Calculated properties

[DFT-PBE] In2AlPAs2 [Cm], Fe substituting for Al, 16.7% Fe: net spin magnetization integrated over the cell = 5 Bohr magnetons, highest spin magnetic moment among all atomic sites = 3.339 Bohr magnetons
[PBE0+D3(BJ)] orthorhombic ScInN2 [Pmn21], C incorporated on the N sublattice (next to 1 In and 3 Sc), on 1 of 16 sublattice sites: theoretical widest DOS gap near the Fermi level EF = 2.498 eV, theoretical gap between the highest occupied and lowest unoccupied levels = 2.498 eV, net spin magnetization integrated over the cell = 1 Bohr magnetons, highest spin magnetic moment among all atomic sites = 0.514 Bohr magnetons
[DFT-PBE] (100) orthorhombic Hf4CN surface [Cmmm], 11.4 Å slab: density of states N(E) averaged over approximately EF ± 0.2 eV = 0.677 states/eV per atom
[DFT-PBE] rhombohedral SrCaIr3O8 [R3m], N incorporated on the O sublattice (site 3 of 4), on 1 of 16 sublattice sites: density of states N(E) averaged over approximately EF ± 0.4 eV = 0.462 states/eV per atom